Simulation summary

Formula & Space group & Method & Result \\
\hline
monoclinic Cd1 F6 Hg1 Li2 & Cm, No. 8 & r2SCAN shifted to the HSE06 gap & refractive index at long wavelengths 1.63; electronic permittivity 2.66; refractive index at 589 nm 1.65; birefringence at long wavelengths 0.047; birefringence at 589 nm 0.050; Abbe number 43 \\
triclinic Co2 O9 Ru1 Sr3 & P1, No. 1 & r2SCAN+U & elastic constant (C45) 2.0 GPa; elastic constant (C46) -10.0 GPa; elastic constant (C56) 10.7 GPa \\
orthorhombic Ca3 Co1 N3 & Cmcm, No. 63 & r2SCAN meta-GGA & mean Bader charge (Ca) 1.43 e; mean Bader charge (Co) 0.64 e; mean Bader charge (N) -1.64 e \\
TiPd2Pt3 & Cmmm & r2SCAN meta-GGA & mean interband ε2 from 800 to 2500 nm 46 \\
monoclinic O8 P2 Pb1 Sn1 & P2$_{1}$/c, No. 14 & r2SCAN shifted to the HSE06 gap & refractive index at 589 nm (perpendicular to the bc plane) 1.79; refractive index at 589 nm (along c) 1.80; refractive index at 589 nm (along b) 1.81 \\
tetragonal Au1 Cl6 Cs2 I1 & I4/mmm, No. 139 & r2SCAN+rVV10 shifted to the HSE06 gap & refractive index at 589 nm (across c) 1.69; refractive index at 589 nm (along c) 2.06 \\
monoclinic Cl6 H2 Ru1 & C2/c, No. 15 & r2SCAN+rVV10 & effective density of valence states at 300 K 2.8e+20 per cm³; distance to the next valence band of its spin 0.01 eV; distance to the valence top of the other spin 0.39 eV \\
tetragonal Cu1 Ru1 Sc6 & I4/mmm, No. 139 & r2SCAN meta-GGA & largest spin moment within a sphere 0.67 μB \\